DFT results

clean Si(111)-2×2 with adatoms, band of the Si-Si stretch of SiH2 bonded to two Si (mixed with the Si-Si stretch of SiH3 bonded to Si; motion of the slab's own bonds; one mode per cell) at the reacting site after the step Si2H6(g) → Si2H5* + H* (at an adatom and the nearest rest atom (bare Si and bare Si)), simulation cell of 1.5 nm² by r2SCAN+rVV10 (remark: the product may have lower forms) → avg. bond length (stretching bonds) 2.348 Å, k∥ (Cartesian, interatomic, along the bond) 8.4 eV/Å², band composition (share of the assigned motion) 45 %
hydroxylated α-cristobalite SiO2(101) (single silanols, 4.9 OH/nm²), band of the Mo-O stretch of O bonded to Mo and Si (mixed with the Si-O stretch of O bonded to Mo and Si; one mode per cell) at the reacting site before the step O-MoCl4* + NH3 → O-MoCl3(NH2)* + HCl (earlier: MoCl5 binds at O-H and loses Cl as HCl), simulation cell of 1.6 nm² by rev-vdW-DF2 → avg. bond length (stretching bonds) 1.803 Å
β-Si3N4(0001) with NH2 and NH coverages of 6.0 and 6.0 nm⁻², band of the symmetric Si-C stretch of CH3 bonded to Si (mixed with the rock of CH3 bonded to Si; 2 modes per cell) at the reacting site after the step N-H* + SiMe3(NMe2) → N-SiMe2(NMe2)* + CH4, simulation cell of 1.5 nm² by GGA-PBEsol (remark: the product may have lower forms) → avg. bond length (stretching bonds) 1.876 Å